{"compound": "GdO4V", "system": "(100) film, about 7 Å thick, with S for the outermost O", "method": "DFT (r2SCAN)", "largest local magnetic moment (spin contribution) [Bohr magnetons]": 6.922}
{"compound": "angelellite (Fe4As2O11)", "space_group": "P-1", "system": "Sn substituting for Fe (site 2 of 2), 1 in 8", "method": "Hartree-Fock", "remark": "not the ground state; doubtful: the run may have ended in a false, metastable or unconverged electronic or spin state", "largest local magnetic moment (spin contribution) [Bohr magnetons]": 4.564}
{"compound": "Hf2IrO8W", "space_group": "Cmmm, no. 65", "method": "r2SCAN+D3(BJ)", "largest local magnetic moment (spin contribution) [Bohr magnetons]": 0.542}
{"compound": "1T-VTe2", "space_group": "P-3m1", "method": "HISS", "largest local magnetic moment (spin contribution) [Bohr magnetons]": 1.999}
{"compound": "In2MoO8Sb", "space_group": "Cmmm, no. 65", "method": "DFT (LDA)", "remark": "not the ground state", "largest local magnetic moment (spin contribution) [Bohr magnetons]": 0.000}
{"compound": "wurtzite GaN", "system": "vanadium-on-gallium substitution, 1 in 24", "method": "DFT (r2SCAN)", "remark": "doubtful: two programs disagree under PBEsol", "largest local magnetic moment (spin contribution) [Bohr magnetons]": 1.583}
{"compound": "Cl6MnSnTl2(11-20) slab", "space_group": "R-3, no. 148", "system": "7.4 Å film", "method": "DFT (PBEsol)", "remark": "not the ground state; doubtful: the result may have an error that comes from the set-up or the analysis", "largest local magnetic moment (spin contribution) [Bohr magnetons]": 4.225}
{"compound": "MnAlF5", "space_group": "Cmcm", "method": "DFT (LDA)", "largest local magnetic moment (spin contribution) [Bohr magnetons]": 4.881, "measured": "MnAlF5 (phase not stated): ordered moment 4.05 μB (for Mn, 1.2 K)"}
{"compound": "CsGdTe4", "space_group": "P4/nbm, no. 125", "method": "LDA+U", "largest local magnetic moment (spin contribution) [Bohr magnetons]": 6.913}
{"compound": "AlO3Ti", "space_group": "Pnma, no. 62", "method": "SCAN", "largest local magnetic moment (spin contribution) [Bohr magnetons]": 0.922}
{"compound": "H6MnNaRb2(11-20) slab", "space_group": "P-3m1, no. 164", "system": "11.9 Å film", "method": "DFT (r2SCAN)", "remark": "doubtful: two programs disagree under PBEsol", "largest local magnetic moment (spin contribution) [Bohr magnetons]": 1.717}
{"compound": "O8P2SrV", "space_group": "C2/m, no. 12", "method": "LDA+U", "largest local magnetic moment (spin contribution) [Bohr magnetons]": 0.988}
{"compound": "S2Se2VZr", "space_group": "P-3m1, no. 164", "method": "HSE03", "largest local magnetic moment (spin contribution) [Bohr magnetons]": 1.364}
{"compound": "alpha-B2CuO6Sr2", "method": "mBEEF", "largest local magnetic moment (spin contribution) [Bohr magnetons]": 0.651}
{"compound": "4Hb-Se2Ta", "space_group": "P6_3/mmc, no. 194", "system": "vanadium-on-tantalum substitution (site 2 of 2), 25% V", "method": "r2SCAN+D3(BJ)", "largest local magnetic moment (spin contribution) [Bohr magnetons]": 1.279}
{"compound": "FeNb2O6", "space_group": "C2/m", "system": "(001) surface, 11.9 Å film", "method": "HISS", "largest local magnetic moment (spin contribution) [Bohr magnetons]": 3.551}
{"compound": "AgO6V2(1 0 0) slab", "space_group": "P-1, no. 2", "system": "10.4 Å film", "method": "hybrid DFT (HSE06)", "largest local magnetic moment (spin contribution) [Bohr magnetons]": 0.535}
{"compound": "VNbO4", "space_group": "C2/m", "system": "(110) surface, 11.0 Å film", "method": "DFT (r2SCAN)", "largest local magnetic moment (spin contribution) [Bohr magnetons]": 1.561}
{"compound": "ScZnCrO4", "space_group": "Imma", "method": "DFT (r2SCAN)", "largest local magnetic moment (spin contribution) [Bohr magnetons]": 2.544}
{"compound": "Cl6CrRbV(11-20) slab", "space_group": "P312, no. 149", "system": "6.2 Å film", "method": "DFT (PBEsol)", "largest local magnetic moment (spin contribution) [Bohr magnetons]": 3.249}
{"compound": "Mn2Se3V", "space_group": "Pm, no. 6", "method": "BEEF-vdW", "largest local magnetic moment (spin contribution) [Bohr magnetons]": 3.455}
{"compound": "Co4MoNb", "space_group": "P-3m1, no. 164", "method": "LDA+SOC", "remark": "doubtful", "largest local magnetic moment (spin contribution) [Bohr magnetons]": 0.006}
{"compound": "Na2MnGeO4", "space_group": "Pc", "method": "DFT (LDA)", "largest local magnetic moment (spin contribution) [Bohr magnetons]": 4.709}
{"compound": "Ca3CrN3", "space_group": "Cmcm, no. 63", "system": "V_N^{0} (site 2 of 2), 28-atom cell", "method": "hybrid DFT (HSE06)", "remark": "doubtful: differences from other cells or methods may come from unequal k-meshes, smearings or other settings", "largest local magnetic moment (spin contribution) [Bohr magnetons]": 2.107}
{"compound": "Br6ReTl2", "space_group": "C2/m, no. 12", "method": "rVV10", "remark": "not the ground state", "largest local magnetic moment (spin contribution) [Bohr magnetons]": 2.049}
{"compound": "β-NOTa", "space_group": "P2_1/c, no. 14", "system": "Re_Ta, 1 in 8", "method": "DFT (r2SCAN)", "remark": "doubtful: two programs disagree under PBEsol", "largest local magnetic moment (spin contribution) [Bohr magnetons]": 1.507}
{"compound": "cubic FeO3Sr", "method": "r2SCAN-L", "largest local magnetic moment (spin contribution) [Bohr magnetons]": 2.978, "measured": "ordered moment 2.7 μB (cubic perovskite, for Fe, spiral order, near-stoichiometric oxygen)"}
{"compound": "BaClN3", "space_group": "P2_1/m, no. 11", "system": "V_N^{0} (2-fold site), 30-atom cell", "method": "B1WC", "remark": "doubtful: the result may have an error that comes from the set-up or the analysis", "largest local magnetic moment (spin contribution) [Bohr magnetons]": 0.258}
{"compound": "AuK2Sb", "space_group": "Cmcm, no. 63", "system": "K_i^{0}, 32-atom cell", "method": "DD-r2SCANH", "largest local magnetic moment (spin contribution) [Bohr magnetons]": 0.025}
{"compound": "F3FeK", "space_group": "Pm-3m, no. 221", "system": "O_F, 16.7% O", "method": "DFT (r2SCAN)", "remark": "doubtful: the result may have an error that comes from the set-up or the analysis", "largest local magnetic moment (spin contribution) [Bohr magnetons]": 3.751}
{"compound": "InIr2O6(11-20) slab", "space_group": "P-31m, no. 162", "system": "7.7 Å film", "method": "HISS", "remark": "doubtful: the cells may differ in a second way, such as a distortion that only some of them made, so their differences needn't come from the stated change", "largest local magnetic moment (spin contribution) [Bohr magnetons]": 0.819}
{"compound": "F4Ir(0 1 0) slab", "space_group": "Fdd2, no. 43", "system": "11.9 Å film", "method": "DFT (PBEsol)", "largest local magnetic moment (spin contribution) [Bohr magnetons]": 1.323}